Simulation summary

| Crystal | Space group | Method | Remark | Result | experimental value |
|---|---|---|---|---|---|
| AuNiCs2O4 | P-1 | r2SCAN+U | the magnetic order is undecided | highest magnetic moment on any atom 0.82 Bohr magnetons; μ_0M_s 0.06 T; energetic preference for ferromagnetism over the lowest-lying alternative ordering 0.0 meV per magnetic atom | - |
| Ba2FeRuO6 | P63mc | r2SCAN | - | highest magnetic moment on any atom 3.68 Bohr magnetons; μ_0M_s 0.17 T; energetic preference for ferromagnetism over the lowest-lying alternative ordering -133.8 meV per magnetic atom | - |
| CrScF6 | Imma | r2SCAN+U | - | highest magnetic moment on any atom 2.40 Bohr magnetons; μ_0M_s 0.00 T; energetic preference for ferromagnetism over the lowest-lying alternative ordering -3 meV per magnetic atom | - |
| FeV | Cmmm | r2SCAN | - | highest magnetic moment on any atom 2.32 Bohr magnetons; μ_0M_s 0.68 T; Fermi-level spin polarization magnitude 37 %; energetic preference for ferromagnetism over the lowest-lying alternative ordering 4 meV per magnetic atom | FeV (CuZn type, Pm-3m): saturation moment per atom = 0.49 μB (0 K, ordered state); FeV (Pm-3m): ordered moment = 0.91 μB (for Fe, ordered alloy, average Fe moment) |
| FeCuKF6 | P4/nmm | r2SCAN+U | - | highest magnetic moment on any atom 4.02 Bohr magnetons; μ_0M_s 0.00 T; energetic preference for ferromagnetism over the lowest-lying alternative ordering -110 meV per magnetic atom | - |
| IrRhCo4Ta2 | P4/mmm | r2SCAN | the magnetic order is undecided | highest magnetic moment on any atom 1.10 Bohr magnetons; μ_0M_s 0.38 T; Fermi-level spin polarization magnitude 69 %; energetic preference for ferromagnetism over the lowest-lying alternative ordering 2 meV per magnetic atom | - |
| BaFeCu2As2 | Cmcm | PBE | - | highest magnetic moment on any atom 2.04 Bohr magnetons; μ_0M_s 0.00 T; Fermi-level spin polarization magnitude 0.0 %; energetic preference for ferromagnetism over the lowest-lying alternative ordering -85 meV per magnetic atom | - |
| MgAgK2F6 | P4/mmm | r2SCAN | - | highest magnetic moment on any atom 0.29 Bohr magnetons; μ_0M_s 0.00 T; energetic preference for ferromagnetism over the lowest-lying alternative ordering -18 meV per magnetic atom | - |